DFT results

[r2SCAN+rVV10] cubic Laves phase PbAu₂, neutral Pb monovacancy, 24-atom host supercell, Pb-rich regime (remark: doubtful): defect formation enthalpy ΔHf = 0.88 eV
[PBEsol] Ge3Si in P3m1, neutral O interstitial, 32-atom cell, Si-rich: defect formation enthalpy ΔHf = -2.05 eV
[PBEsol] CuNiSb₂ in P-3m1, no. 164, neutral Sb monovacancy, supercell size: 36 atoms, reference: pure elements: defect formation enthalpy ΔHf = 1.78 eV
[r2SCAN] TaNbC2 in R-3m, neutral Ta vacancy, 28-atom cell, from the pure elements: defect formation enthalpy ΔHf = 3.90 eV
[revPBE] SiO2 in P1, neutral O vacancy (site 2 of 8), 24-atom cell, Si-rich (remark: doubtful: it includes the strain energy of another functional's geometry): defect formation enthalpy ΔHf = 1.26 eV
[PBE] TaSiC₂ in P6₃mc, no. 186, neutral Si antisite on the Ta site, supercell size: 32 atoms, reference: pure elements: defect formation enthalpy ΔHf = -0.03 eV
[r2SCAN] Mo₄SeTe₇ in Pm, no. 6, neutral Te monovacancy (site 6 of 7), supercell size: 24 atoms, reference: pure elements (remark: doubtful: it includes the strain energy of another functional's geometry): defect formation enthalpy ΔHf = 2.82 eV
[PET-OMat-S (machine-learned potential)] zircon-type ZrSiO₄, neutral Si monovacancy, supercell size: 36 atoms, reference: pure elements: defect formation enthalpy ΔHf = 14.61 eV
[PBE] β-Si₃N₄, neutral N antisite on the Si site, 28-atom host supercell, N-rich regime: defect formation enthalpy ΔHf = 7.38 eV
[PBE] Al₃InZn₂O₈ in P1, no. 1, neutral O monovacancy (site 8 of 8), supercell size: 28 atoms, reference: pure elements: defect formation enthalpy ΔHf = 3.95 eV
[PBEsol] HfZrTaSe6, neutral Se vacancy (next to 1 Hf and 2 Zr) in a sheet, 27-atom cell, from the pure elements: defect formation enthalpy ΔHf = 2.66 eV
[SevenNet-l3i5 (machine-learned potential)] M'-TaYO₄ in P2/c, no. 13, neutral O monovacancy (4-fold site), supercell size: 24 atoms, reference: pure elements: defect formation enthalpy ΔHf = 6.32 eV
[PBEsol] Sb₂Se₂Te, neutral Sb monovacancy in a sheet, supercell size: 35 atoms, reference: pure elements (remark: doubtful): defect formation enthalpy ΔHf = 1.75 eV
[PET-MAD-S 1.6 (machine-learned potential)] Si₄GeC₃ in P-43m, no. 215, neutral Ge monovacancy, supercell size: 32 atoms, reference: pure elements: defect formation enthalpy ΔHf = 1.47 eV
[AM05] Pb4TeSe3 in Pm-3m, neutral H interstitial, 32-atom cell, from the pure elements (remark: doubtful: it includes the strain energy of another functional's geometry): defect formation enthalpy ΔHf = 1.29 eV
[PBE] TaTiPb₂O₆ in P4/mmm, no. 123, neutral Pb monovacancy, supercell size: 30 atoms, reference: pure elements: defect formation enthalpy ΔHf = -1.52 eV
[PBEsol] TaVC₂ in P4/mmm, no. 123, neutral C monovacancy (next to 4 Ta and 2 V), supercell size: 32 atoms, reference: pure elements: defect formation enthalpy ΔHf = 0.54 eV
[PBEsol] Zr₂Hf₃N₅ in R-3m, no. 166, neutral Hf antisite on the Zr site, supercell size: 30 atoms, reference: pure elements: defect formation enthalpy ΔHf = 0.11 eV
[PET-OMat-S (machine-learned potential)] MoW₃S₈ in Pmm2, no. 25, neutral W monovacancy (site 3 of 3), supercell size: 24 atoms, reference: pure elements (remark: doubtful: it includes the strain energy of another functional's geometry): defect formation enthalpy ΔHf = 6.01 eV
[PBE+D4] Al₅GaAs₆ in C2/m, no. 12, neutral native As interstitial, supercell size: 36 atoms, reference: pure elements (remark: doubtful: it includes the strain energy of another functional's geometry): defect formation enthalpy ΔHf = 1.15 eV
[PET-OMat-S (machine-learned potential)] AuLi₂P in P-3m1, no. 164, neutral Au antisite on the P site, biaxial ε∥ = +1.2%, (0001) plane in the ordered lattice's basis, cell size 72 atoms, μi at pure-element values: defect formation enthalpy ΔHf = 1.20 eV
[SevenNet-0 (machine-learned potential)] Ba2SrTi3O9 in P4mm, neutral Ti vacancy (site 1 of 3), 30-atom cell, from the pure elements: defect formation enthalpy ΔHf = 14.01 eV
[SevenNet-l3i5 (machine-learned potential)] C15 HfFe2 in Fd-3m, neutral Hf vacancy, 24-atom cell, Fe-rich: defect formation enthalpy ΔHf = 1.60 eV
[PET-OMat-S (machine-learned potential)] SnTaSe₄ in P-3m1, no. 164, neutral Se monovacancy (next to 3 Ta), supercell size: 24 atoms, reference: pure elements (remark: doubtful: it includes the strain energy of another functional's geometry): defect formation enthalpy ΔHf = 2.22 eV